Simulation summary

Task: estimate the HISS result for a dangling bond of Ge3≡Ge• type near the Ge(001)/GeO₂ interface (0.9 Å into the Ge from interface 1, total charge 0, reaction: Ge• + H2 → Ge-H + H) (remark: one path at one site in one model; not checked against measurements).
Answer: energy change from the isolated neutral dangling bond and gaseous H₂ to the initial state 0.11 eV, TS energy referenced to the separated reactants, neutral dangling bond and gas-phase H₂ 1.51 eV, final-state energy relative to the isolated neutral dangling bond and gas-phase H₂ 1.44 eV and ΔE(∞), reactants and products each at infinite separation 1.37 eV

Q: What does LC-ωPBE give for a threefold-coordinated N with a dangling bond (bonded to two Ga and one Al) near Si₃N₄/Al₀.₂₅Ga₀.₇₅N interfaces on polar Al₀.₂₅Ga₀.₇₅N faces (0.9 Å into the Al0.25Ga0.75N from interface 2, the N face, (000-1), of Al0.25Ga0.75N against Si3N4, total charge 0, reaction: N• + H2 → N-H + H) (remark: one path at one site in one model; the released atom ends up bonded, not free; an end point may not be fully relaxed; not checked against measurements)?
A: The energy change from the isolated neutral dangling bond and gaseous H₂ to the initial state is 0.14 eV and the ΔE(∞), reactants and products each at infinite separation is -0.45 eV.

Task: estimate the r²SCAN+rVV10 result for a trivalent silicon center (nearest neighbors: two Si, one O) near the interface in HfO₂/Si(001) with an interfacial layer of nitrided SiO₂ (0.4 Å into the Si from interface 4, the lower (001) face of Si against SiO2, total charge 0, reaction: Si• + H2 → Si-H + H) (remark: one path at one site in one model; the released atom ends up bonded, not free; the same calculation in HSE06 missed its lab check).
Answer: energy change from the isolated neutral dangling bond and gaseous H₂ to the initial state -0.12 eV and ΔE(∞), reactants and products each at infinite separation 0.99 eV

Task: estimate the DFT-HSE06 result for a threefold-coordinated Ge atom bonded to three Si atoms near the interface of strain-relaxed Si₀.₇₅Ge₀.₂₅(001) with SiO₂ (0.5 Å into the Si0.75Ge0.25 from interface 2, total charge 0, reaction: Ge• + H2 → Ge-H + H) (remark: one path at one site in one model; the released atom ends up bonded, not free; the reactants have a lower arrangement; this method missed its lab check).
Answer: energy change from the isolated neutral dangling bond and gaseous H₂ to the initial state 0.79 eV

Q: What does DFT-HSE06 give for an unsaturated bond on a Ga atom bonded to three N atoms, close to the interface of Si₃N₄ on the polar faces of GaN (0.6 Å into the GaN from interface 1, the Ga face, (0001), of GaN against Si3N4, total charge 0, reaction: Ga• + H2 → Ga-H + H) (remark: one path at one site in one model; the released atom ends up bonded, not free; not checked against measurements)?
A: The energy change from the isolated neutral dangling bond and gaseous H₂ to the initial state is 0.74 eV, the TS energy referenced to the separated reactants, neutral dangling bond and gas-phase H₂ is 1.39 eV, the final-state energy relative to the isolated neutral dangling bond and gas-phase H₂ is -0.01 eV and the ΔE(∞), reactants and products each at infinite separation is 1.21 eV.

Q: What does RPBE give for a Si dangling bond (backed by three Si, a model of the Pb1 centre) near the interface of SiO2 on Si(001) (0.6 Å into the Si from interface 2, total charge 0, reaction: Si• + H2 → Si-H + H) (remark: one path at one site in one model; the same calculation in HSE06 missed its lab check)?
A: The energy change from the isolated neutral dangling bond and gaseous H₂ to the initial state is 0.38 eV, the TS energy referenced to the separated reactants, neutral dangling bond and gas-phase H₂ is 1.52 eV and the ΔE(∞), reactants and products each at infinite separation is 1.26 eV.

Task: estimate the r²SCAN+rVV10 result for a dangling orbital on arsenic back-bonded to two Ga atoms close to where Al₂O₃ meets the As-terminated (001) face of GaAs (0.7 Å into the GaAs from interface 1, the upper As-terminated (001) face of GaAs against Al2O3, total charge 0, reaction: As• + H2 → As-H + H) (remark: one path at one site in one model; the released atom ends up bonded, not free; not checked against measurements).
Answer: energy change from the isolated neutral dangling bond and gaseous H₂ to the initial state 0.10 eV and ΔE(∞), reactants and products each at infinite separation 1.76 eV

Task: estimate the DFT-HSE06 result for a Si dangling bond backed by two C and one N near the nitrided SiO₂/4H-SiC(11-20) interface (0.6 Å into the 4H-SiC from interface 1, total charge 0, reaction: Si• + H2 → Si-H + H) (remark: one path at one site in one model; this method missed its lab check).
Answer: energy change from the isolated neutral dangling bond and gaseous H₂ to the initial state 0.22 eV, TS energy referenced to the separated reactants, neutral dangling bond and gas-phase H₂ 0.79 eV, final-state energy relative to the isolated neutral dangling bond and gas-phase H₂ 0.76 eV and ΔE(∞), reactants and products each at infinite separation 0.59 eV

Q: What does LC-ωPBE give for a dangling bond on a Ga atom back-bonded to two Sb and one O, near the interface between Al₂O₃ and GaSb(001) terminated by Ga (0.2 Å into the GaSb from interface 1, the upper cation-terminated (001) face of GaSb against Al2O3, total charge 0, reaction: Ga• + H2 → Ga-H + H) (remark: one path at one site in one model; the released atom ends up bonded, not free; not checked against measurements)?
A: The energy change from the isolated neutral dangling bond and gaseous H₂ to the initial state is 0.24 eV, the TS energy referenced to the separated reactants, neutral dangling bond and gas-phase H₂ is 1.95 eV and the ΔE(∞), reactants and products each at infinite separation is 1.31 eV.

Task: estimate the HISS result for an N dangling bond (backed by three Ga) near the interface of Al2SiO5 on GaN(0001) (1.1 Å into the GaN from interface 2, the N face, (000-1), of GaN against Al2SiO5, total charge 0, reaction: N• + H2 → N-H + H) (remark: one path at one site in one model; the start was held apart, and is no minimum; the released atom ends up bonded, not free; not checked against measurements).
Answer: energy change from the isolated neutral dangling bond and gaseous H₂ to the initial state 0.68 eV

Task: estimate the DFT-r2SCAN result for the •Ga≡As3 defect near the HfO₂/GaAs(110) interface (1.0 Å into the GaAs from interface 1, the upper (110) face of GaAs against HfO2, total charge 0, reaction: Ga• + H2 → Ga-H + H) (remark: one path at one site in one model; the H2 is bound to the site; the released atom ends up bonded, not free; not checked against measurements).
Answer: energy change from the isolated neutral dangling bond and gaseous H₂ to the initial state 0.32 eV, TS energy referenced to the separated reactants, neutral dangling bond and gas-phase H₂ 1.04 eV and ΔE(∞), reactants and products each at infinite separation 1.52 eV

Q: What does DFT-r2SCAN give for an In dangling bond (backed by two As and one O) near the interface of HfO2 on In-terminated InAs(001) (0.3 Å into the InAs from interface 1, the upper cation-terminated (001) face of InAs against HfO2, total charge 0, reaction: In• + H2 → In-H + H) (remark: one path at one site in one model; the released atom ends up bonded, not free; an end point may not be fully relaxed; not checked against measurements)?
A: The energy change from the isolated neutral dangling bond and gaseous H₂ to the initial state is 0.17 eV, the TS energy referenced to the separated reactants, neutral dangling bond and gas-phase H₂ is 1.47 eV and the ΔE(∞), reactants and products each at infinite separation is 2.03 eV.